Calculated properties

Task: estimate the r2SCAN meta-GGA result for NaSbTe2 [P4mm].
Answer: formation enthalpy -0.51 eV atom⁻¹

Q: What does TPSSh give for SrRuTeO6 [P312]?
A: The magnetic moment per atom is 0.22 μB per atom.

Q: What does GFN1-xTB (tight binding) give for B20 CoSi [P213] (+2.4% uniaxial deformation along [110])?
A: The atomic volume is 11.6 Å^3/atom.

Q: What does DFT (PBEsol) give for W5Mo [P-3m1] (constrained to the Ta5Mo lattice)?
A: The phonon-limited in-plane resistivity ρab at 300 K is 7.905 micro-ohm cm, the phonon-limited resistivity along the c axis at 300 K is 7.991 micro-ohm cm, the electron-phonon coupling parameter is 0.343 and the electron MFP at 300 K is 12.55 nm.

Q: What does DFT (PBEsol) give for Al4N3P [Pmm2]?
A: The atomic volume is 12.4 Å^3/atom.

Q: What does r2SCAN meta-GGA give for TiGeO4 [I-4m2] (-1.2% (110) biaxial strain)?
A: The elastic strain energy is 2.753 meV per atom and the direction-averaged in-plane stress σip (positive for tension) is -3.367 GPa.

Task: estimate the DFT (PBEsol) result for Be2CdSe3 [Cc].
Answer: polycrystalline transverse sound velocity 2.604 km/s and elastic-constant Debye temperature TD 318.4 K

Q: What does DFT-LDA give for CaBiS2Br [C2/m]?
A: The calculated min. direct gap is 1.992 eV.

Q: What does r2SCAN meta-GGA give for MgY2GeO6 [R-3]?
A: The lowest optical phonon frequency at Γ (imaginary shown as negative) is 65.02 cm-1.

Task: estimate the SCAN result for ordered TaW0.5Mo0.5C2 [P3m1] (constrained to the Ta2WMoN4 lattice).
Answer: density of states N(E) averaged over approximately EF ± 0.2 eV 0.566 states/eV per atom

Q: What does HSE06 hybrid DFT give for Na4GaBr5 [I4/m]?
A: The ρ is 3.325 g/cm³, the average distance from each atom to its closest neighbor is 2.981 Å, the lattice parameter a is 9.602 Å, the lattice parameter c is 6.080 Å and the mean Na-site bond distance (CN = 6) is 3.022 Å.

Q: What does DFT (PBEsol) give for Ti3RuCN3 [R3m] (constrained to the Ti3NbCN3 lattice)?
A: The density of states N(E) averaged over approximately EF ± 0.2 eV is 0.499 states/eV per atom.